At the SOGGA level, tetragonal LaRh2SiP in I4mm, tetragonal shows a density of states within about 0.4 eV of the Fermi energy of 0.502 states/eV per atom.